First-principles data

Formula  Symmetry  Case  Functional  Remark  Result
cubic BaZrO3  Pm-3m, No. 221  H dopant on an O site, 1 in 24  DFT (r2SCAN)  doubtful  net magnetic moment of the simulation cell (spin only) 0.247 μB; maximum spin magnetic moment on a single atom 0.029 μB
HgZnSTe  P2, No. 3  -  r²SCAN+D3(BJ)  -  a-axis lattice constant 7.257 Å; b-axis lattice constant 4.209 Å; c lattice constant 9.554 Å; angle β between the conventional lattice vectors a and c 91.62 degrees